Calculated properties

Compound  Space group  Theory  Calculated E_g^dir (G0W0+SOC) [eV]  Calculated minimum direct gap minus fundamental gap from G0W0 with spin-orbit coupling [eV]
HgSrO₂  R3̄m  G₀W₀@r2SCAN (with r2SCAN's spin-orbit coupling added)  4.82  0.24
SnIF  Ama2  G₀W₀@r2SCAN (with r2SCAN's spin-orbit coupling added)  3.65  0.10
yttrium oxybromide  P4/nmm  G₀W₀@r2SCAN (with r2SCAN's spin-orbit coupling added)  6.61  0.00
cesium dichloroiodide  R3̄m  G₀W₀@r2SCAN (with r2SCAN's spin-orbit coupling added)  4.91  0.26
HfPbTl₂Se₄  C2/c  G₀W₀@r2SCAN (with r2SCAN's spin-orbit coupling added)  2.10  1.04
BiPbAgF₈  I4̄  G₀W₀@r2SCAN (with r2SCAN's spin-orbit coupling added)  2.29  0.04
Li4Al3Ge3O12I  P-43n  G₀W₀@r2SCAN (with r2SCAN's spin-orbit coupling added)  6.28  0.00
barium hydride iodide  P4/nmm  G₀W₀@r2SCAN (with r2SCAN's spin-orbit coupling added)  4.49  0.00
NbNaS₂  P6₃/mmc  G₀W₀@r2SCAN (with r2SCAN's spin-orbit coupling added)  1.82  0.63
CsSiBr₃  R3m  G₀W₀@r2SCAN (with r2SCAN's spin-orbit coupling added)  2.15  0.00
Au₂S₃O₁₂  Cc  G₀W₀@r2SCAN (with r2SCAN's spin-orbit coupling added)  3.73  0.00
NaVO₄H₂  Fdd2  G₀W₀@r2SCAN  6.66  0.00
SrRaNH  R3̄m  G₀W₀@r2SCAN (with r2SCAN's spin-orbit coupling added)  2.69  0.30
bismuth selenobromide  Pmn2₁  G₀W₀@r2SCAN (with r2SCAN's spin-orbit coupling added)  1.77  0.16
beta-mercuric iodate  -  G₀W₀@r2SCAN (with r2SCAN's spin-orbit coupling added)  4.54  0.14
potassium trisulfide  Cmc2₁  G₀W₀@r2SCAN  3.30  0.06
monoclinic sodium antimony disulfide  -  G₀W₀@r2SCAN (with r2SCAN's spin-orbit coupling added)  1.73  0.00
NaBa2NH2  P-3m1  G₀W₀@r2SCAN (with r2SCAN's spin-orbit coupling added)  2.36  0.10
NaTlO  C2/m  G₀W₀@r2SCAN (with r2SCAN's spin-orbit coupling added)  2.26  0.56
La₂Li₂AsI₅  Cmmm  G₀W₀@r2SCAN (with r2SCAN's spin-orbit coupling added)  0.69  0.05
Cs3KI4  Pm-3m  G₀W₀@r2SCAN (with r2SCAN's spin-orbit coupling added)  6.06  0.00
SbAsO₄  P2₁/m  G₀W₀@r2SCAN (with r2SCAN's spin-orbit coupling added)  5.89  0.25
Ag₂VO₆As  P1̄  G₀W₀@r2SCAN (with r2SCAN's spin-orbit coupling added)  3.19  0.04
Li3YBi2Se2S4  P-3m1  G₀W₀@r2SCAN (with r2SCAN's spin-orbit coupling added)  1.51  0.04
RhBiO₃  Pnma  G₀W₀@r2SCAN (with r2SCAN's spin-orbit coupling added)  1.45  0.26
potassium aurate  Cmcm  G₀W₀@r2SCAN (with r2SCAN's spin-orbit coupling added)  4.47  0.44
zinc-blende GaP  F-43m  G₀W₀@r2SCAN (with r2SCAN's spin-orbit coupling added)  2.87  0.48
Li5NbSi2O9  P1  G₀W₀@r2SCAN (with r2SCAN's spin-orbit coupling added)  7.71  0.24
SnKAs  P6₃mc  G₀W₀@r2SCAN (with r2SCAN's spin-orbit coupling added)  1.38  0.00
Sn₂Cs₂O₃  Pm3̄m  G₀W₀@r2SCAN (with r2SCAN's spin-orbit coupling added)  3.33  0.00
PbBO₂F  P2₁  G₀W₀@r2SCAN (with r2SCAN's spin-orbit coupling added)  6.24  0.61
Tl₃CsI₄  Pm3̄m  G₀W₀@r2SCAN (with r2SCAN's spin-orbit coupling added)  3.38  0.00